DFT results

Compound & System & Theory & Remark & ΔG of adsorption at 200 °C and a pressure of 10 Pa, harmonic adsorbate model [eV] & ΔG of adsorption at 300 °C and a pressure of 10 Pa, harmonic adsorbate model [eV] & ΔG of adsorption at 400 °C and a pressure of 10 Pa, harmonic adsorbate model [eV] \\
\hline
AlH2(Me-amd) adsorbed on Al-terminated NiAl(100) & Me-amd: N,N'-dimethylacetamidinate & r²SCAN+rVV10//rev-vdW-DF2 & the same calculation in rev-vdW-DF2 missed its lab check on binding energies & -2.34 & -1.99 & -1.64 \\
CH3CH2NH2 adsorbed on Co/Si-terminated CoSi2(110) & - & RPBE//rev-vdW-DF2 & the same calculation in rev-vdW-DF2 missed its lab check on binding energies & 0.76 & 1.01 & 1.27 \\
Al(CH$_{3}$CH(CH$_{2}$)CH$_{3}$)F$_{2}$ on the Al-terminated Ni$_{2}$Al$_{3}$(10$\bar{1}$1) surface & - & r²SCAN+rVV10//rev-vdW-DF2 & the same calculation in rev-vdW-DF2 missed its lab check on binding energies & -1.28 & -0.99 & -0.71 \\
C2H4 adsorbed on Al/Ru-terminated RuAl(110) & - & RPBE//rev-vdW-DF2 & the same calculation in rev-vdW-DF2 missed its lab check on binding energies & 0.56 & 0.81 & 1.05 \\
AlI adsorbed on Al/Cu-terminated θ-CuAl$_{2}$(101) & - & RPBE//rev-vdW-DF2 & the same calculation in rev-vdW-DF2 missed its lab check on binding energies & -0.52 & -0.28 & -0.04 \\
SiF2I2 adsorbed on Si-terminated HfSi(210) (axes b < c < a) & - & RPBE//rev-vdW-DF2 & the same calculation in rev-vdW-DF2 missed its lab check on binding energies; an adsorbate has partly split & 0.61 & 0.87 & 1.12 \\
SiCl$_{3}$N(CH$_{3}$)$_{2}$* on Si/Ti-terminated Ti$_{5}$Si$_{3}$(0001) & - & rev-vdW-DF2 & this method missed its lab check on binding energies; the program warned about an electronic state; some starts fell apart, so it may be short-lived & 0.37 & 0.66 & 0.95 \\
IrF$_{4}$ adsorbed on the Ir(100) surface & - & r²SCAN+rVV10//rev-vdW-DF2 & the same calculation in rev-vdW-DF2 missed its lab check on binding energies & -2.03 & -1.75 & -1.49 \\